Relaxed structures from a DFT study of Li on Ga's site next to Si on Ga's site in GaN (P63mc)

They can include metastable forms and reference structures, such as a clean host or a free molecule. Learned potentials proposed many of the starting structures, and made any amorphous part.

A periodic cell (Ga148LiN150Si, charge +1, net moment 2 μB), relaxed in DD-r2SCAN (18.4% exact exchange):
300
Lattice="15.8551 0 0 -7.9275 13.7309 0 0 0 15.4707" pbc="T T T"
Ga 0.001 1.833 0.001
Ga 3.171 1.832 0
Ga 6.341 1.827 0.001
Ga 9.513 1.826 0.002
Ga 12.685 1.83 0.002
Ga -1.584 4.577 0
Ga 1.586 4.578 0
Ga 4.756 4.577 0.002
Ga 7.928 4.567 0.008
Ga 11.102 4.57 0.004
Ga -3.164 7.326 0.002
Ga 0 7.324 0
Ga 3.168 7.325 0.003
Ga 6.338 7.33 -0.001
Ga -1.586 10.07 -0.001
Ga 1.583 10.07 0.001
Ga 7.925 10.076 0.005
Ga -3.17 12.816 0.001
Ga -0.002 12.814 0
Ga 3.168 12.816 0.003
N 0 1.831 1.945
N 3.17 1.831 1.944
N 6.341 1.831 1.944
N 9.512 1.83 1.944
N 12.684 1.83 1.945
N -1.586 4.578 1.944
N 1.586 4.578 1.944
N 4.756 4.579 1.944
N 7.927 4.58 1.949
N 11.099 4.578 1.945
N -3.173 7.324 1.944
N -0.001 7.324 1.944
N 3.172 7.325 1.945
N 6.343 7.327 1.94
N 9.512 7.327 1.932
N -4.761 10.069 1.935
N -1.588 10.068 1.943
N 1.585 10.069 1.945
N 4.758 10.07 1.939
N 7.928 10.071 1.941
N -6.344 12.815 1.937
N -3.174 12.814 1.945
N -0.002 12.815 1.944
N 3.171 12.814 1.946
N 6.344 12.814 1.939
Ga 1.585 0.915 2.578
Ga 4.755 0.915 2.578
Ga 7.927 0.914 2.578
Ga 11.099 0.916 2.579
Ga 14.27 0.916 2.578
Ga 0 3.663 2.578
Ga 3.17 3.662 2.579
Ga 6.34 3.66 2.578
Ga 9.516 3.66 2.578
Ga 12.686 3.662 2.58
Ga -1.586 6.408 2.579
Ga 1.584 6.408 2.578
Ga 4.756 6.409 2.577
Ga 7.93 6.412 2.579
Ga 11.097 6.409 2.578
Ga -3.174 9.155 2.579
Ga -0.002 9.154 2.579
Ga 3.17 9.156 2.579
Ga 6.34 9.157 2.576
Ga 9.515 9.153 2.577
Ga -4.76 11.899 2.578
Ga -1.587 11.899 2.578
Ga 1.584 11.9 2.578
Ga 4.757 11.901 2.578
Ga 7.928 11.905 2.577
N 1.585 0.913 4.526
N 4.754 0.915 4.523
N 7.926 0.915 4.522
N 11.099 0.915 4.523
N 14.269 0.913 4.525
N -0.001 3.663 4.523
N 3.171 3.663 4.524
N 6.34 3.661 4.522
N 9.515 3.66 4.52
N 12.683 3.663 4.523
N -1.589 6.409 4.523
N 1.585 6.409 4.523
N 4.758 6.411 4.524
N 7.93 6.413 4.531
N 11.093 6.411 4.524
N -3.178 9.155 4.525
N -0.003 9.155 4.524
N 3.173 9.157 4.526
N 6.34 9.158 4.519
N 9.512 9.154 4.521
N -4.762 11.898 4.527
N -1.588 11.899 4.523
N 1.584 11.9 4.523
N 4.758 11.9 4.527
N 7.927 11.903 4.521
Ga 7.929 4.571 5.142
Ga 6.339 7.331 5.149
Ga 7.929 10.072 5.141
Ga -0.001 1.833 5.155
Ga 3.17 1.831 5.156
Ga 6.341 1.828 5.154
Ga 9.513 1.829 5.154
Ga 12.683 1.832 5.156
Ga -1.587 4.579 5.158
Ga 1.584 4.578 5.156
Ga 4.756 4.578 5.155
Ga 11.099 4.579 5.159
Ga -3.174 7.323 5.161
Ga -0.003 7.323 5.156
Ga 3.168 7.325 5.154
Ga 9.519 7.33 5.168
Ga -4.761 10.068 5.166
Ga -1.59 10.068 5.157
Ga 1.582 10.07 5.156
Ga 4.756 10.071 5.159
Ga -6.345 12.815 5.161
Ga -3.173 12.814 5.154
Ga -0.003 12.814 5.155
Ga 3.168 12.816 5.153
Ga 6.343 12.817 5.159
N -0.001 1.832 7.101
N 3.168 1.831 7.103
N 6.341 1.83 7.1
N 9.512 1.828 7.1
N 12.685 1.828 7.101
N -1.587 4.578 7.102
N 1.586 4.579 7.101
N 4.759 4.584 7.104
N 7.929 4.571 7.09
N 11.096 4.577 7.099
N -3.176 7.323 7.101
N -0.001 7.323 7.101
N 3.172 7.326 7.102
N 6.341 7.342 7.108
N 9.514 7.341 7.13
N -4.772 10.066 7.116
N -1.593 10.067 7.104
N 1.586 10.068 7.103
N 4.765 10.068 7.116
N 7.923 10.076 7.081
N -6.353 12.81 7.118
N -3.175 12.815 7.099
N -0.003 12.813 7.1
N 3.169 12.814 7.099
N 6.347 12.811 7.114
Ga 1.582 0.918 7.733
Ga 4.755 0.915 7.731
Ga 7.927 0.913 7.733
Ga 11.099 0.915 7.731
Ga 14.271 0.919 7.733
Ga -0.002 3.665 7.733
Ga 3.17 3.664 7.732
Ga 6.343 3.659 7.726
Ga 9.52 3.658 7.73
Ga 12.682 3.662 7.738
Ga -1.59 6.409 7.738
Ga 1.583 6.409 7.731
Ga 4.756 6.414 7.727
Ga 7.934 6.405 7.67
Ga -3.18 9.148 7.737
Ga -0.005 9.153 7.733
Ga 3.17 9.155 7.732
Ga 6.359 9.173 7.723
Ga -4.755 11.901 7.736
Ga -1.589 11.898 7.733
Ga 1.582 11.9 7.732
Ga 4.751 11.907 7.731
Ga 7.923 11.886 7.732
Ga 11.104 6.402 7.779
Ga 9.49 9.175 7.769
N 7.758 6.305 9.613
N 1.575 0.897 9.681
N 4.754 0.917 9.676
N 7.927 0.911 9.679
N 11.103 0.909 9.677
N 14.282 0.894 9.68
N 9.522 3.647 9.678
N 12.694 3.641 9.681
N 0.005 3.66 9.679
N 3.177 3.667 9.68
N 6.34 3.659 9.676
N -1.577 6.411 9.682
N 1.596 6.412 9.678
N 4.779 6.438 9.68
N 11.122 6.377 9.686
N -3.207 9.154 9.683
N -0.002 9.156 9.68
N 3.2 9.16 9.681
N 6.472 9.25 9.729
N 9.363 9.323 9.716
N 7.903 11.78 9.733
N -4.755 11.911 9.679
N -1.59 11.896 9.678
N 1.584 11.898 9.677
N 4.752 11.907 9.677
Li 9.578 7.423 10.171
Ga -0.001 1.832 10.315
Ga 3.168 1.829 10.31
Ga 6.341 1.819 10.312
Ga 9.52 1.819 10.312
Ga 12.689 1.822 10.311
Ga 7.947 4.511 10.33
Ga -1.588 4.578 10.308
Ga 1.586 4.579 10.312
Ga 4.763 4.585 10.313
Ga 11.107 4.592 10.304
Ga -3.199 7.306 10.304
Ga -0.001 7.324 10.312
Ga 3.167 7.332 10.317
Ga 6.332 7.382 10.34
Ga -4.793 10.078 10.305
Ga -1.603 10.063 10.309
Ga 1.586 10.07 10.311
Ga 4.761 10.1 10.321
Si 7.942 10.094 10.299
Ga -6.336 12.803 10.315
Ga -3.168 12.817 10.311
Ga -0.004 12.809 10.311
Ga 3.161 12.818 10.313
Ga 6.325 12.811 10.321
N 7.92 10.086 12.093
N -4.755 10.08 12.249
N 0 1.831 12.258
N 3.171 1.832 12.254
N 6.342 1.828 12.256
N 9.513 1.827 12.258
N 12.686 1.823 12.257
N -1.583 4.576 12.256
N 1.588 4.579 12.257
N 4.761 4.583 12.256
N 7.928 4.564 12.26
N 11.103 4.562 12.259
N -3.162 7.324 12.257
N 0.005 7.325 12.257
N 3.172 7.327 12.257
N 6.34 7.336 12.26
N -1.589 10.068 12.255
N 1.587 10.069 12.255
N 4.759 10.074 12.256
N -6.343 12.816 12.253
N -3.169 12.819 12.255
N -0.001 12.813 12.256
N 3.168 12.814 12.257
N 6.335 12.817 12.257
N 9.509 7.32 12.465
Ga 1.586 0.923 12.891
Ga 4.756 0.916 12.893
Ga 7.928 0.911 12.892
Ga 11.099 0.914 12.894
Ga 14.27 0.921 12.895
Ga 6.334 3.649 12.897
Ga 0.001 3.664 12.891
Ga 3.17 3.663 12.89
Ga 9.524 3.651 12.9
Ga 12.693 3.652 12.89
Ga -1.576 6.407 12.889
Ga 1.584 6.408 12.893
Ga 4.743 6.408 12.897
Ga 7.876 6.367 12.905
Ga 11.156 6.371 12.894
Ga -3.169 9.151 12.888
Ga -0.002 9.155 12.889
Ga 3.166 9.156 12.894
Ga 6.337 9.167 12.878
Ga 9.514 9.216 12.861
Ga -4.748 11.912 12.891
Ga -1.586 11.898 12.891
Ga 1.582 11.9 12.893
Ga 4.747 11.908 12.899
Ga 7.922 11.923 12.871
N 1.585 0.915 14.833
N 4.755 0.916 14.836
N 7.926 0.914 14.836
N 11.099 0.914 14.837
N 14.272 0.914 14.836
N 0.002 3.662 14.836
N 3.173 3.663 14.834
N 6.342 3.662 14.837
N 9.513 3.66 14.841
N 12.686 3.659 14.836
N -1.584 6.408 14.835
N 1.588 6.409 14.836
N 4.759 6.412 14.835
N 7.922 6.404 14.837
N 11.102 6.406 14.838
N -3.175 9.154 14.832
N -0.001 9.155 14.834
N 3.174 9.155 14.835
N 6.352 9.163 14.813
N 9.5 9.164 14.804
N -4.757 11.902 14.831
N -1.588 11.9 14.835
N 1.585 11.9 14.836
N 4.756 11.902 14.836
N 7.927 11.891 14.809
Ga 9.515 7.325 15.46
Ga -4.754 10.073 15.463
Ga 4.755 10.073 15.467
Ga -6.342 12.816 15.464
Ga 6.342 12.816 15.466

A periodic cell (Ga148LiN150Si, net moment 1 μB), relaxed in DD-r2SCAN (18.4% exact exchange):
300
Lattice="15.8551 0 0 -7.9275 13.7309 0 0 0 15.4707" pbc="T T T"
Ga 3.165 7.32 -0.001
Ga 6.34 7.324 -0.001
Ga 4.756 10.067 -0.001
N 0.007 1.819 1.944
N 3.172 1.831 1.944
N 6.344 1.832 1.943
N 9.514 1.832 1.938
N 12.684 1.839 1.906
N 1.601 4.581 1.945
N 4.764 4.58 1.944
N 7.928 4.58 1.942
N 11.105 4.573 1.906
N -3.179 7.335 1.944
N 0.011 7.335 1.944
N 3.174 7.325 1.946
N 6.343 7.325 1.945
N 9.514 7.322 1.942
N -4.762 10.072 1.945
N -1.585 10.071 1.944
N 1.591 10.076 1.944
N 4.758 10.071 1.945
N 7.927 10.069 1.943
N -6.342 12.81 1.945
N -3.171 12.816 1.944
N 0.002 12.817 1.943
N 3.173 12.816 1.942
N 6.341 12.818 1.942
N -1.579 4.581 2.182
Ga 1.591 0.907 2.575
Ga 4.757 0.916 2.574
Ga 7.928 0.916 2.575
Ga 11.1 0.914 2.561
Ga 14.27 0.92 2.563
Ga 0.06 3.632 2.573
Ga 12.636 3.635 2.58
Ga 3.182 3.663 2.573
Ga 6.345 3.662 2.577
Ga 9.513 3.664 2.561
Ga 1.587 6.409 2.575
Ga 4.757 6.409 2.577
Ga 7.928 6.41 2.576
Ga 11.102 6.406 2.563
Ga -1.582 6.476 2.573
Ga -3.176 9.164 2.575
Ga 0.006 9.163 2.573
Ga 3.172 9.155 2.577
Ga 6.342 9.155 2.577
Ga 9.512 9.154 2.576
Ga -4.757 11.9 2.577
Ga -1.585 11.901 2.574
Ga 1.587 11.903 2.577
Ga 4.758 11.9 2.576
Ga 7.926 11.9 2.576
N 1.586 0.914 4.524
N 4.758 0.916 4.522
N 7.93 0.917 4.522
N 11.101 0.918 4.511
N 14.267 0.917 4.514
N 0.008 3.658 4.525
N 3.174 3.662 4.523
N 6.344 3.662 4.523
N 9.516 3.663 4.511
N 12.68 3.659 4.523
N -1.585 6.417 4.525
N 1.586 6.408 4.525
N 4.757 6.408 4.524
N 7.928 6.408 4.523
N 11.099 6.406 4.514
N -3.172 9.156 4.524
N 0.001 9.157 4.523
N 3.171 9.155 4.524
N 6.342 9.154 4.523
N 9.512 9.154 4.523
N -4.756 11.901 4.524
N -1.585 11.902 4.522
N 1.586 11.903 4.523
N 4.756 11.901 4.523
N 7.927 11.901 4.523
Ga 9.516 1.833 5.15
Ga -1.58 4.581 5.145
Ga 0 1.826 5.157
Ga 3.172 1.831 5.155
Ga 6.342 1.831 5.155
Ga 12.685 1.824 5.154
Ga 1.592 4.58 5.159
Ga 4.758 4.577 5.156
Ga 7.929 4.577 5.153
Ga 11.092 4.582 5.154
Ga -3.176 7.326 5.157
Ga 0.005 7.328 5.159
Ga 3.172 7.324 5.156
Ga 6.342 7.323 5.156
Ga 9.514 7.323 5.153
Ga -4.757 10.071 5.156
Ga -1.585 10.071 5.155
Ga 1.586 10.071 5.156
Ga 4.756 10.07 5.156
Ga 7.927 10.07 5.156
Ga -6.342 12.815 5.156
Ga -3.171 12.816 5.155
Ga 0 12.816 5.155
Ga 3.171 12.818 5.153
Ga 6.342 12.817 5.153
N -0.004 1.832 7.105
N 3.17 1.831 7.101
N 6.342 1.831 7.101
N 9.515 1.832 7.1
N 12.683 1.829 7.097
N -1.585 4.578 7.091
N 1.582 4.576 7.105
N 4.756 4.577 7.103
N 7.93 4.575 7.101
N 11.097 4.578 7.097
N -3.172 7.32 7.105
N -0.003 7.322 7.105
N 3.17 7.323 7.101
N 6.342 7.323 7.101
N 9.515 7.322 7.101
N -4.758 10.069 7.102
N -1.586 10.069 7.101
N 1.584 10.069 7.103
N 4.756 10.07 7.101
N 7.927 10.069 7.102
N -6.343 12.815 7.102
N -3.172 12.816 7.101
N 0 12.816 7.101
N 3.17 12.819 7.101
N 6.341 12.818 7.101
Ga 1.585 0.916 7.734
Ga 4.755 0.915 7.735
Ga 7.927 0.915 7.732
Ga 11.099 0.916 7.736
Ga 14.268 0.916 7.737
Ga -0.005 3.664 7.74
Ga 3.169 3.661 7.737
Ga 6.341 3.662 7.735
Ga 9.514 3.662 7.736
Ga 12.686 3.663 7.716
Ga -1.586 6.403 7.74
Ga 1.585 6.408 7.737
Ga 4.755 6.408 7.735
Ga 7.927 6.408 7.733
Ga 11.098 6.406 7.737
Ga -3.171 9.154 7.734
Ga -0.002 9.153 7.737
Ga 3.17 9.153 7.735
Ga 6.341 9.154 7.735
Ga 9.512 9.154 7.735
Ga -4.757 11.9 7.735
Ga -1.587 11.9 7.735
Ga 1.585 11.9 7.735
Ga 4.756 11.9 7.733
Ga 7.926 11.9 7.735
N 1.582 0.917 9.678
N 4.754 0.916 9.68
N 7.928 0.916 9.678
N 11.104 0.921 9.689
N 14.26 0.921 9.688
N -0.018 3.666 9.692
N 3.164 3.662 9.682
N 6.342 3.663 9.681
N 9.521 3.664 9.689
N 12.683 3.661 9.655
N -1.591 6.391 9.692
N 1.582 6.406 9.679
N 4.754 6.407 9.68
N 7.926 6.407 9.678
N 11.099 6.397 9.688
N -0.003 9.148 9.682
N -3.172 9.151 9.678
N 3.169 9.153 9.68
N 6.34 9.153 9.679
N 9.512 9.15 9.681
N -4.759 11.899 9.679
N -1.587 11.898 9.68
N 1.586 11.901 9.681
N 4.755 11.9 9.678
N 7.923 11.902 9.681
Ga 0 1.832 10.317
Ga 3.167 1.832 10.317
Ga 6.339 1.831 10.313
Ga 9.509 1.829 10.313
Ga 12.683 1.85 10.305
Ga -1.608 4.565 10.333
Ga 1.576 4.577 10.32
Ga 4.752 4.577 10.315
Ga 7.928 4.578 10.313
Ga 11.114 4.567 10.305
Ga -3.17 7.323 10.317
Ga -0.005 7.315 10.32
Ga 3.166 7.321 10.316
Ga 6.339 7.322 10.313
Ga 9.512 7.319 10.313
Ga -4.757 10.068 10.314
Ga -1.587 10.067 10.317
Ga 1.582 10.066 10.315
Ga 4.754 10.068 10.313
Ga 7.926 10.069 10.313
Ga -6.344 12.816 10.314
Ga -3.173 12.815 10.315
Ga -0.002 12.814 10.313
Ga 3.172 12.816 10.313
Ga 6.338 12.817 10.313
N -0.005 1.829 12.251
N 3.165 1.832 12.259
N 6.342 1.832 12.257
N 9.512 1.831 12.256
N 12.679 1.971 12.284
N -1.736 4.491 12.315
N 11.217 4.503 12.284
N 1.551 4.574 12.257
N 4.753 4.576 12.258
N 7.951 4.574 12.257
N -3.175 7.32 12.251
N -0.02 7.296 12.257
N 3.164 7.32 12.259
N 6.343 7.32 12.257
N 9.525 7.3 12.257
N -4.759 10.066 12.256
N -1.587 10.064 12.259
N 1.582 10.067 12.258
N 4.754 10.072 12.257
N 7.926 10.069 12.258
N -6.346 12.815 12.256
N -3.173 12.815 12.258
N 0 12.815 12.257
N 3.18 12.838 12.257
N 6.328 12.838 12.257
Ga 1.582 0.916 12.9
Ga 4.752 0.917 12.894
Ga 7.922 0.913 12.893
Ga 11.092 0.933 12.903
Ga 14.276 0.937 12.899
Ga 9.525 3.648 12.903
Si 12.66 3.648 12.908
Ga 3.154 3.665 12.899
Ga 6.344 3.662 12.892
Ga 1.574 6.402 12.902
Ga 4.752 6.407 12.894
Ga 7.928 6.406 12.895
Ga 11.12 6.403 12.899
Ga -0.006 9.138 12.899
Ga 9.515 9.147 12.891
Ga -3.173 9.151 12.9
Ga 3.168 9.151 12.894
Ga 6.34 9.153 12.892
Ga -4.76 11.898 12.893
Ga -1.587 11.896 12.894
Ga 1.587 11.902 12.892
Ga 4.755 11.902 12.895
Ga 7.922 11.906 12.891
Ga -0.02 3.643 12.953
Ga -1.612 6.4 12.953
N 12.575 3.599 14.625
N 1.591 0.897 14.838
N 4.757 0.915 14.837
N 7.926 0.915 14.835
N 11.093 0.902 14.834
N 14.268 0.913 14.831
N 0.052 3.623 14.838
N 3.184 3.665 14.838
N 6.344 3.663 14.834
N 9.498 3.664 14.834
N 1.588 6.41 14.84
N 4.758 6.411 14.837
N 7.925 6.41 14.836
N 11.095 6.408 14.831
N -1.593 6.473 14.838
N -3.185 9.169 14.838
N 0.009 9.164 14.838
N 3.174 9.154 14.837
N 6.341 9.154 14.835
N 9.509 9.152 14.834
N -4.759 11.899 14.835
N -1.586 11.901 14.837
N 1.587 11.901 14.834
N 4.757 11.898 14.836
N 7.923 11.898 14.834
Li -1.606 4.566 15.215
Ga 12.686 1.854 15.42
Ga 11.119 4.568 15.42
Ga 3.165 1.835 15.464
Ga 6.34 1.832 15.468
Ga 9.512 1.831 15.464
Ga 0.006 1.853 15.46
Ga 1.558 4.566 15.456
Ga 4.756 4.578 15.467
Ga 7.923 4.58 15.468
Ga -3.149 7.318 15.46
Ga -0.024 7.306 15.456
Ga 9.515 7.321 15.467
Ga -4.76 10.071 15.469
Ga -1.585 10.063 15.464
Ga 1.586 10.069 15.467
Ga 7.925 10.069 15.468
Ga -6.342 12.812 15.469
Ga -3.173 12.815 15.467
Ga 0 12.814 15.468
Ga 3.171 12.811 15.468
Ga 6.34 12.819 15.467

A periodic cell (Ga148LiN150Si, charge -1), relaxed in DD-r2SCAN (18.4% exact exchange):
300
Lattice="15.8551 0 0 -7.9275 13.7309 0 0 0 15.4707" pbc="T T T"
Ga 6.341 1.833 -0.001
Ga 4.755 4.577 -0.001
Ga 7.929 4.579 0.001
Ga 3.161 7.318 0
Ga 6.341 7.324 0.001
Ga 9.521 7.318 -0.002
Ga -4.757 10.07 0.001
Ga 1.585 10.068 -0.001
Ga 4.756 10.069 0.001
Ga 7.927 10.07 -0.001
Ga -6.342 12.816 0.001
Ga 0.001 12.814 -0.001
Ga 3.173 12.816 0.001
Ga 6.341 12.825 -0.002
N 0.004 1.825 1.944
N 3.172 1.831 1.943
N 6.343 1.832 1.945
N 9.512 1.831 1.94
N 12.682 1.842 1.912
N 1.592 4.578 1.945
N 4.761 4.577 1.946
N 7.929 4.578 1.945
N 11.107 4.57 1.912
N -3.174 7.331 1.944
N 0.004 7.329 1.945
N 3.173 7.325 1.947
N 6.343 7.324 1.947
N 9.514 7.322 1.943
N -4.759 10.072 1.948
N -1.585 10.071 1.943
N 1.588 10.074 1.946
N 4.757 10.071 1.947
N 7.927 10.07 1.945
N -6.342 12.813 1.948
N -3.171 12.816 1.945
N 0.001 12.817 1.945
N 3.172 12.817 1.945
N 6.341 12.818 1.943
N -1.59 4.575 2.011
Ga -0.031 3.681 2.545
Ga -1.585 6.372 2.545
Ga 1.58 0.921 2.573
Ga 4.754 0.917 2.574
Ga 7.929 0.917 2.576
Ga 11.109 0.926 2.562
Ga 14.269 0.931 2.559
Ga 3.163 3.666 2.571
Ga 6.343 3.663 2.577
Ga 9.527 3.666 2.562
Ga 12.719 3.682 2.559
Ga 1.577 6.403 2.569
Ga 4.754 6.407 2.576
Ga 7.931 6.408 2.576
Ga 11.111 6.4 2.559
Ga -3.169 9.147 2.573
Ga -0.001 9.146 2.571
Ga 3.169 9.153 2.576
Ga 6.342 9.155 2.577
Ga 9.515 9.152 2.576
Ga -4.757 11.9 2.577
Ga -1.586 11.898 2.574
Ga 1.587 11.901 2.577
Ga 4.758 11.903 2.576
Ga 7.926 11.904 2.576
N 1.587 0.913 4.524
N 4.758 0.916 4.523
N 7.928 0.916 4.524
N 11.098 0.915 4.514
N 14.267 0.916 4.514
N 0.012 3.655 4.526
N 3.175 3.662 4.523
N 6.343 3.662 4.525
N 9.512 3.662 4.514
N 12.67 3.654 4.53
N -1.586 6.422 4.526
N 1.586 6.409 4.524
N 4.758 6.408 4.524
N 7.927 6.408 4.524
N 11.097 6.405 4.514
N -3.173 9.157 4.524
N 0.002 9.158 4.523
N 3.172 9.155 4.524
N 6.342 9.154 4.524
N 9.512 9.154 4.524
N -4.757 11.901 4.525
N -1.585 11.902 4.523
N 1.586 11.902 4.525
N 4.756 11.901 4.524
N 7.926 11.9 4.524
Ga -0.001 1.837 5.148
Ga 9.517 1.833 5.149
Ga 12.683 1.833 5.147
Ga -1.583 4.579 5.116
Ga 1.581 4.574 5.149
Ga 11.1 4.576 5.147
Ga -3.167 7.32 5.148
Ga -0.005 7.322 5.149
Ga 3.169 1.833 5.152
Ga 6.342 1.831 5.154
Ga 4.755 4.577 5.154
Ga 7.93 4.576 5.152
Ga 3.167 7.321 5.152
Ga 6.342 7.323 5.155
Ga 9.518 7.32 5.151
Ga -4.756 10.069 5.154
Ga -1.585 10.068 5.152
Ga 1.584 10.069 5.154
Ga 4.755 10.07 5.155
Ga 7.928 10.07 5.155
Ga -6.342 12.817 5.154
Ga -3.171 12.816 5.154
Ga 0 12.816 5.154
Ga 3.171 12.819 5.152
Ga 6.342 12.822 5.151
N -0.003 1.829 7.103
N 3.171 1.831 7.1
N 6.342 1.831 7.102
N 9.514 1.832 7.102
N 12.682 1.826 7.098
N -1.586 4.577 7.083
N 1.585 4.576 7.103
N 4.757 4.577 7.102
N 7.929 4.575 7.102
N 11.093 4.579 7.098
N -3.174 7.322 7.103
N -0.001 7.323 7.103
N 3.171 7.324 7.1
N 6.342 7.323 7.102
N 9.513 7.323 7.101
N -4.758 10.07 7.101
N -1.586 10.07 7.1
N 1.585 10.07 7.102
N 4.756 10.07 7.102
N 7.927 10.069 7.103
N -6.343 12.815 7.101
N -3.171 12.816 7.102
N 0 12.816 7.102
N 3.17 12.818 7.102
N 6.341 12.817 7.101
Ga 1.584 0.917 7.731
Ga 4.754 0.916 7.735
Ga 7.927 0.916 7.733
Ga 11.101 0.917 7.735
Ga 14.267 0.917 7.733
Ga -0.008 3.666 7.728
Ga 3.167 3.662 7.734
Ga 6.341 3.662 7.734
Ga 9.515 3.663 7.735
Ga 12.688 3.664 7.704
Ga -1.586 6.4 7.728
Ga 1.584 6.407 7.731
Ga 4.754 6.408 7.734
Ga 7.927 6.408 7.732
Ga 11.099 6.406 7.733
Ga -3.171 9.152 7.731
Ga -0.002 9.151 7.734
Ga 3.169 9.153 7.734
Ga 6.341 9.154 7.734
Ga 9.513 9.153 7.734
Ga -4.758 11.9 7.734
Ga -1.587 11.899 7.735
Ga 1.585 11.9 7.734
Ga 4.756 11.901 7.732
Ga 7.926 11.901 7.734
N 12.682 3.661 9.647
N 1.583 0.916 9.675
N 4.755 0.916 9.681
N 7.928 0.916 9.679
N 11.104 0.921 9.689
N 14.26 0.92 9.685
N -0.016 3.666 9.683
N 3.166 3.662 9.679
N 6.343 3.663 9.682
N 9.52 3.664 9.689
N -1.59 6.392 9.683
N 1.584 6.408 9.673
N 4.755 6.408 9.679
N 7.927 6.407 9.679
N 11.098 6.398 9.685
N -3.172 9.152 9.675
N -0.002 9.15 9.679
N 3.17 9.153 9.679
N 6.341 9.154 9.68
N 9.512 9.151 9.681
N -4.758 11.9 9.68
N -1.586 11.899 9.681
N 1.587 11.901 9.682
N 4.755 11.9 9.679
N 7.924 11.902 9.681
Ga 0 1.834 10.312
Ga 3.167 1.833 10.317
Ga 6.34 1.831 10.315
Ga 9.511 1.83 10.315
Ga 12.685 1.852 10.303
Ga -1.608 4.565 10.324
Ga 1.575 4.578 10.314
Ga 4.751 4.577 10.316
Ga 7.929 4.578 10.314
Ga 11.117 4.568 10.303
Ga -3.168 7.322 10.312
Ga -0.005 7.314 10.314
Ga 3.166 7.321 10.315
Ga 6.34 7.322 10.314
Ga 9.514 7.319 10.313
Ga -4.755 10.068 10.315
Ga -1.586 10.065 10.317
Ga 1.582 10.066 10.316
Ga 4.754 10.069 10.314
Ga 7.927 10.069 10.314
Ga -6.343 12.818 10.315
Ga -3.172 12.815 10.316
Ga -0.001 12.814 10.315
Ga 3.172 12.817 10.314
Ga 6.338 12.819 10.313
N -0.005 1.829 12.242
N 1.554 4.576 12.247
N -3.176 7.321 12.242
N -0.017 7.297 12.247
N 3.166 1.833 12.258
N 6.343 1.832 12.258
N 9.514 1.832 12.257
N 12.681 1.973 12.28
N -1.735 4.491 12.298
N 11.22 4.504 12.28
N 4.754 4.576 12.258
N 7.953 4.574 12.258
N 3.166 7.321 12.257
N 6.344 7.321 12.258
N 9.526 7.3 12.258
N -4.758 10.067 12.256
N -1.586 10.064 12.258
N 1.583 10.068 12.258
N 4.755 10.073 12.258
N 7.927 10.07 12.258
N -6.345 12.816 12.256
N -3.172 12.815 12.259
N 0.001 12.816 12.258
N 3.181 12.84 12.258
N 6.328 12.839 12.258
Ga 1.578 0.92 12.902
Ga 4.751 0.919 12.896
Ga 7.925 0.914 12.896
Ga 11.099 0.938 12.907
Ga 14.277 0.942 12.9
Ga -0.024 3.649 12.95
Ga 3.15 3.667 12.901
Ga 6.345 3.664 12.895
Ga 9.532 3.651 12.907
Si 12.668 3.653 12.911
Ga -1.609 6.394 12.95
Ga 1.572 6.401 12.901
Ga 4.752 6.407 12.896
Ga 7.93 6.406 12.898
Ga 11.125 6.402 12.9
Ga -3.171 9.146 12.902
Ga -0.006 9.133 12.901
Ga 9.517 9.147 12.893
Ga 3.168 9.151 12.896
Ga 6.34 9.154 12.894
Ga -4.76 11.899 12.895
Ga -1.586 11.895 12.896
Ga 1.589 11.903 12.895
Ga 4.756 11.904 12.898
Ga 7.923 11.908 12.893
N 12.573 3.598 14.618
N 1.591 0.897 14.838
N 4.757 0.916 14.838
N 7.928 0.916 14.837
N 11.097 0.905 14.836
N 14.269 0.915 14.829
N 0.066 3.619 14.814
N 3.187 3.667 14.838
N 6.346 3.664 14.836
N 9.503 3.666 14.836
N 1.59 6.411 14.836
N 4.759 6.411 14.838
N 7.926 6.41 14.838
N 11.098 6.408 14.829
N -1.59 6.487 14.814
N -3.185 9.169 14.838
N 0.012 9.166 14.838
N 3.175 9.155 14.838
N 6.342 9.154 14.837
N 9.51 9.152 14.835
N -4.759 11.899 14.837
N -1.585 11.901 14.838
N 1.589 11.903 14.836
N 4.758 11.899 14.838
N 7.924 11.899 14.835
Ga 12.694 1.868 15.432
Li -1.577 4.583 15.446
Ga 11.136 4.567 15.432
Ga 3.162 1.837 15.465
Ga 9.518 1.834 15.467
Ga 0.003 1.867 15.465
Ga 1.549 4.564 15.461
Ga -3.138 7.308 15.465
Ga -0.03 7.299 15.461
Ga -1.585 10.059 15.465
Ga -3.173 12.815 15.469
